{"compound": "ScBiSe₃", "space_group": "P2₁/m", "method": "PBEsol", "shear sound speed (polycrystalline) [km s⁻¹]": 1.550, "elastic Debye temperature θD [K]": 171.3}
{"compound": "W₂Co", "space_group": "Fmmm", "method": "r2SCAN", "shear sound speed (polycrystalline) [km s⁻¹]": 2.467, "elastic Debye temperature θD [K]": 342.9}
{"compound": "Na₄Ca₄AsP₃", "space_group": "P4̄3m", "method": "PBEsol", "shear sound speed (polycrystalline) [km s⁻¹]": 3.262, "elastic Debye temperature θD [K]": 365.2}
{"compound": "TaNbWZn", "space_group": "I4/mmm", "method": "PET-OMat-S (machine-learned potential)", "shear sound speed (polycrystalline) [km s⁻¹]": 2.474, "elastic Debye temperature θD [K]": 321.8}